{"formula": "clean GaAs(111)A-(2×2) surface", "case": "reaction GaCl3(g) → GaCl2* + Cl* (dissociative adsorption; GaCl2 goes to the As atom and Cl to the Ga atom) at two bonded surface atoms (bare Ga and bare As), surface cell area 1.66 nm²", "xc": "r²SCAN+rVV10", "Bader atomic charge Q(As) of the reacting atom in the transition-state structure [e]": -0.69, "Bader atomic charge Q(Cl) of the reacting atom in the transition-state structure [e]": -0.63}